formula & space group & system & method & remark & formation energy [eV/atom] & lab value \\
\hline
δ′-NbN & - & - & PBE & - & -1.15 & NbN (hexagonal): formation enthalpy = -56.8 kcal/mol \\
L12 Ni$_3$Ge & Pm$\bar{3}$m & - & PBE+rVV10L & doubtful: it includes the strain energy of another functional's geometry & -0.30 & formation enthalpy = -117 kJ/mol, or -0.303 eV/atom \\
In$_2$AlGaN$_2$As$_2$ & Fmm2 & - & r2SCAN & doubtful: it includes the strain energy of another functional's geometry & -0.22 & - \\
Al$_2$Sn & I4/mmm & - & rev-vdW-DF2 & doubtful: it relaxed to a cell whose proportions differ from the given one's by over 8% & 0.17 & - \\
Ti$_5$Cr$_2$N$_7$ & C2/m & C2/m ordering, 38% unlike pairs & r2SCAN & doubtful: it includes the strain energy of another functional's geometry & -1.59 & - \\
Ba$_3$Ru$_2$O$_7$ & I4/mmm & - & PBE & - & -1.92 & - \\
Y$_2$ScGaN$_4$ & P4mm & - & LDA & - & -1.65 & - \\
Ga$_2$AlBAs$_4$ & Cm & - & MACE-MPA-0 (machine-learned potential) & - & -0.16 & - \\
AgNiSb$_2$ & P$\bar{3}$m1 & - & PBE & - & -0.12 & - \\
monoclinic CoGe & C2/m & - & MACE-MPA-0 (machine-learned potential) & - & -0.22 & - \\
YAs$_3$O$_8$ & Cm & - & LDA & doubtful: it includes the strain energy of another functional's geometry & -1.85 & - \\
Rb$_4$SeS$_4$ & P$\bar{4}$3m & - & PBEsol & doubtful: it includes the strain energy of another functional's geometry & -0.69 & - \\